{"formula": "Rh5InAl4", "sg": "P4/mmm", "case": "(101) surface, 8.7 Å film", "xc": "r2SCAN", "surface energy γ [J/m2]": 2.45}
{"formula": "Au3Zn", "sg": "P-6m2", "case": "(11-20) surface, 5.8 Å film", "xc": "r2SCAN", "average distance from each atom to its closest neighbor [Å]": 2.598, "height difference between the highest and lowest nuclei in the film [Å]": 4.466, "shortest nearest-neighbor distance [Å]": 2.544}
{"formula": "MgGa2Se3Te", "sg": "C2", "xc": "r2SCAN", "effective mass of electrons [mₑ]": 0.23}
{"formula": "ordered Sn₀.₁Ge₀.₂Si₀.₇", "sg": "#44", "case": "silicon-site cobalt (Co(Si)) (site 4 of 7), 1 in 35", "xc": "r2SCAN+rVV10", "substitution energy E_sub [eV]": 1.71}
{"formula": "Al₄PtCa", "sg": "#11", "case": "aluminum-site lead (Pb(Al)) (4-fold site), 1 in 16", "xc": "WC", "density of states within about 0.4 eV of the Fermi energy [states/eV per atom]": 0.313}
{"formula": "ReTl₂Br₆", "sg": "#12", "case": "two-dimensional crystal, 1 layer", "xc": "HSEsol", "remark": "not the ground state", "ionization potential (IP) [eV]": 6.71}
{"formula": "ordered Sn₀.₀₆₂₅Ge₀.₇₅Si₀.₁₈₇₅", "sg": "#6", "case": "neutral germanium on the silicon site (Ge(Si)) (site 3 of 3), 32-atom cell", "xc": "HSE06", "calculated largest gap near E_F [eV]": 0.618, "calculated energy gap between occupied and unoccupied states [eV]": 0.618}
{"formula": "chalcopyrite InCuS₂", "case": "copper-site germanium (Ge(Cu)), 1 in 8", "xc": "r2SCAN", "substitution energy E_sub [eV]": 2.74}
{"formula": "Zr₃HfSiC₂", "sg": "#63", "xc": "r2SCAN", "cell volume per atom [Å³/atom]": 16.0}
{"formula": "Ga₂AgRhLa", "sg": "#129", "case": "(100) surface, 6.5 Å film", "xc": "PBEsol", "surface energy γ [J/m2]": 1.26}
{"formula": "Ru₃CoV₄", "sg": "#229", "xc": "PET-OMat-S (machine-learned potential)", "polycrystalline transverse sound velocity [km s⁻¹]": 2.872, "Debye temperature from elastic constants [K]": 405.9}
{"formula": "Ge₂Sb₄S₃Te₅", "sg": "#8", "case": "germanium-site copper (Cu(Ge)) (site 2 of 2), 1 in 6", "xc": "HSE06", "remark": "doubtful: it includes the strain energy of another functional's geometry", "substitution energy E_sub [eV]": 0.37}
{"formula": "Ni₃CaSr₅Si₉", "sg": "#38", "xc": "PBEsol", "formation energy [eV/atom]": -0.53}
{"formula": "CuAg₃Au₁₂", "sg": "#123", "case": "neutral gold vacancy (V(Au)) (site 4 of 5), 32-atom cell", "xc": "r2SCAN+SOC", "density of states within about 0.4 eV of the Fermi energy [states/eV per atom]": 0.291}
{"formula": "ZnMgSrGe₂", "sg": "#119", "case": "neutral germanium on the zinc site (Ge(Zn)), 25-atom cell, from the pure elements", "xc": "r2SCAN", "E_f [eV]": 1.03}
{"formula": "PdRb₂O₂", "sg": "#36", "case": "rubidium-site barium (Ba(Rb)) (4-fold site), 1 in 12", "xc": "r2SCAN", "net spin magnetization integrated over the cell [Bohr magnetons]": 1, "maximum spin magnetic moment on a single atom [Bohr magnetons]": 0.326}
{"formula": "InAlN2", "sg": "Pna21", "case": "(010) surface, 13.3 Å film", "xc": "HSEsol", "electron affinity [eV]": 3.79}
{"formula": "SiO2", "sg": "P1", "case": "F substituting for O (site 7 of 8), 1 in 16", "xc": "LDA", "net spin magnetization integrated over the cell [Bohr magnetons]": 1, "maximum spin magnetic moment on a single atom [Bohr magnetons]": 0.309}
{"formula": "InGa3P2As2", "sg": "Pmm2", "case": "Pb substituting for In (next to 2 As and 2 P), 1 in 4", "xc": "MACE-MPA-0 (machine-learned potential)", "substitution energy E_sub [eV]": 1.20}
{"formula": "Ti3Te4", "case": "(110) film, about 7 Å thick, with S for the outermost Te", "xc": "PBEsol", "E_vac − E_F [eV]": 4.49}
{"formula": "L12 Rh₃Ti", "case": "titanium-site gallium (Ga(Ti)), 1 in 8", "xc": "PBEsol", "density of states within about 0.4 eV of the Fermi energy [states/eV per atom]": 0.880}
{"formula": "GaRh₅S₈", "sg": "#22", "case": "neutral gallium on the rhodium site (Ga(Rh)) (6-fold site), 28-atom cell", "xc": "PBEsol", "density of states within about 0.4 eV of the Fermi energy [states/eV per atom]": 0.444}
{"formula": "Au₆La₂Ca", "sg": "#191", "xc": "PET-OMat-S (machine-learned potential)", "bulk elastic modulus [GPa]": 63}
{"formula": "tetragonal YOCl", "sg": "P4/nmm", "case": "neutral Y vacancy, 24-atom cell", "xc": "r2SCAN", "net spin magnetization integrated over the cell [Bohr magnetons]": 3, "maximum spin magnetic moment on a single atom [Bohr magnetons]": 0.536}